According to DFT-r2SCAN, a defect pair of a Ge atom occupying a Si lattice site and a C atom occupying a N lattice site in beta-silicon nitride (C1 geometry, q = +1) has a bond length C-N (at the defect) of 1.687 Å and a net spin moment of 0 μB.

At the r2SCAN+rVV10 level, a C atom (in C6H6N; bonded to N and 2 C) of the adsorbed product of the step OH* + aniline → NHPh* + H2O on α-cristobalite SiO₂(101) surface with 4.9 single silanol groups per nm² (at a coverage of 0.61/nm²) (remark: the product may have lower forms) shows a bond length C-N of 1.39 Å, a bond length C-C of 1.40 Å and a height above the adsorbate-free surface's top heavy atom of 1.1 Å.